Computed values

Task: estimate the r2SCAN+rVV10 result for La₂NaSe₃ (space group P-3m1, trigonal).
Answer: shear modulus 27 GPa and Young's modulus 68 GPa

Task: estimate the r²SCAN result for Ca₂₃Hf₄O₃₂Pt (space group Cmmm, orthorhombic).
Answer: shear modulus 71 GPa and Young's modulus 175 GPa

Task: estimate the r²SCAN result for Al₂Ru₃Si₄ (space group Cmcm, orthorhombic).
Answer: shear modulus 106 GPa and Young's modulus 271 GPa

Task: estimate the r²SCAN result for DyPt4In4 (space group P63/mmc).
Answer: shear modulus 47 GPa and Young's modulus 126 GPa

Q: What does r²SCAN give for MnSn₂ (space group I4/mcm, tetragonal)?
A: The shear modulus is 41 GPa and the Young's modulus is 99 GPa.

Q: What does r2SCAN+rVV10 give for CdO₄Sr₃ (space group Cmmm, orthorhombic)?
A: The shear modulus is 52 GPa and the Young's modulus is 134 GPa.

Task: estimate the r2SCAN+rVV10 result for BiEr₅Pt₂ (space group I4/mcm, tetragonal).
Answer: shear modulus 27 GPa and Young's modulus 72 GPa

Q: What does r²SCAN give for Ag₈F₂₈Sc₄Zn₃Zr (space group P1, triclinic)?
A: The shear modulus is 21 GPa and the Young's modulus is 55 GPa.